Computed values

Task: estimate the r²SCAN+rVV10 result for CeS4Cl4 in P-1.
Answer: formation energy -1.2 eV per atom

Task: estimate the r²SCAN result for InZn10Mg in Pmmm.
Answer: states at the Fermi level 0.30 per eV per atom